Computed values

GGA-PBEsol run on Nb (niobium metal) (Im-3m, no. 229), substitutional Au on the Nb site at the 1/2⟨111⟩ screw dislocation, b = 1/2⟨111⟩, line direction ⟨111⟩, defect spacing of 8.5 Å along the line finished: nearest-neighbor distance of Au in the bulk = 2.85 Å, q_Löwdin(Au), bulk = 0.64 e
GGA-PBEsol run on Ta (tantalum metal) (Im-3m, no. 229), substitutional Au on the Ta site at the 1/2⟨111⟩ screw dislocation, b = 1/2⟨111⟩, line direction ⟨111⟩, defect spacing of 8.5 Å along the line finished: Au nearest-neighbour distance at the dislocation core = 2.76 Å, Loewdin partial charge of the gold atom at the dislocation core = 0.70 e, distance from the dislocation core center to the most stable site = 3.0 Å, excess Voronoi cell volume at its preferred segregation site in the solute-free core = 0.6 %